Computed values

| compound | space group | method | remark | bulk over shear modulus | longitudinal sound speed [km/s] | transverse sound speed [km/s] | mean sound speed [km/s] | Debye temperature [K] | minimum lattice thermal conductivity [W/(m K)] | measured |
|---|---|---|---|---|---|---|---|---|---|---|
| hexagonal ErCd2 | P6/mmm, #191 | r2SCAN | metallic, and in good metals electrons carry most of the heat | 1.80 | 3.49 | 1.97 | 2.19 | 228 | 0.50 | - |
| orthorhombic GaSeF | Pnnm, #58 | r²SCAN+rVV10 | - | 1.57 | 3.67 | 2.15 | 2.39 | 266 | 0.62 | - |
| Ta3VC2As2 | P3m1 | r2SCAN | metallic, and in good metals electrons carry most of the heat | 1.66 | 5.88 | 3.40 | 3.78 | 471 | 1.2 | - |
| YInSe3 | P3m1 | r²SCAN+rVV10 | - | 2.14 | 3.38 | 1.81 | 2.02 | 197 | 0.42 | - |
| orthorhombic Ta4Ir5Al | Pmmm, #47 | r2SCAN | metallic, and in good metals electrons carry most of the heat | 2.57 | 4.86 | 2.46 | 2.76 | 329 | 0.87 | - |
| monoclinic Ag2HgSnSe3S | Cm, #8 | r²SCAN+rVV10 | - | 3.64 | 2.99 | 1.34 | 1.51 | 151 | 0.35 | - |
| tetragonal BaIn6Sn | P4/mmm, #123 | r2SCAN | metallic, and in good metals electrons carry most of the heat | 3.19 | 2.96 | 1.39 | 1.57 | 150 | 0.33 | - |
| monoclinic Er2CoGe2 | C2/m, #12 | r2SCAN | metallic, and in good metals electrons carry most of the heat | 1.57 | 4.38 | 2.57 | 2.85 | 317 | 0.74 | - |
| rhombohedral RhTe6Br3 | R-3c, #167 | r²SCAN+rVV10 | - | 2.47 | 2.46 | 1.26 | 1.41 | 134 | 0.28 | - |
| AgBO2 | C2/c | r²SCAN+rVV10 | - | 3.55 | 4.96 | 2.24 | 2.53 | 329 | 1.0 | - |
| monoclinic Ca5VO6 | C2/m, #12 | r²SCAN+U | - | 1.46 | 8.05 | 4.81 | 5.33 | 674 | 1.8 | - |
| Te2SO7 | Pmn21 | r²SCAN+rVV10 | - | 1.73 | 3.82 | 2.19 | 2.43 | 298 | 0.78 | - |
| Y11Nb3O24 | P1 | r2SCAN | - | 2.08 | 6.90 | 3.73 | 4.17 | 522 | 1.4 | - |
| h-boron nitride | - | r²SCAN+rVV10 | - | 1.47 | 10.9 | 6.50 | 7.19 | 1032 | 3.1 | longitudinal speed of sound = 5.03 km/s (hexagonal), Debye temperature = 598 K (hexagonal (hBN), calorimetric, two-dimensional Debye model (T^2 law), fit to low-temperature data, low-temperature specific heat); BN (zinc blende, F-43m): transverse speed of sound = 11200 m/s (orientational average, inelastic X-ray scattering) |
| Y8PtSe4S3 | R-3m | r2SCAN | metallic, and in good metals electrons carry most of the heat | 1.70 | 4.92 | 2.82 | 3.14 | 327 | 0.72 | - |
| CaBi3O6 | R-3 | r2SCAN | metallic, and in good metals electrons carry most of the heat | 2.52 | 4.05 | 2.06 | 2.31 | 273 | 0.71 | - |